MoCr, (010) film, about 11 Å thick ({110} on the underlying cubic axes); LDA; density of states within about 0.2 eV of the Fermi level 0.978 states/eV per atom